At the HSE06 level, a statistically disordered mixed crystal of Zn₀.₁₁₁Mg₀.₈₈₉Te in F4̄3m, no. 216 shows a calculated bandgap of 3.15 eV.